Compound  Symmetry  Method  Calculated band gap [eV]
Co₈Mn₃AlGa₄  #221  DFT (PBEsol)  0.00